Computed values

| Crystal | Symmetry | Case | Functional | Result |
|---|---|---|---|---|
| 2H-LiNbS₂ | - | - | DFT-PBE | theoretical smallest valence-to-conduction band gap at the same k-point 1.646 eV |
| Rb₄Au₇Sn₂ | R-3m, No. 166 | Cs atom occupying a Rb lattice site (17-fold site), 1 out of 8 | PET-MAD-S 1.6 (machine-learned potential) | ΔE_sub -0.07 eV |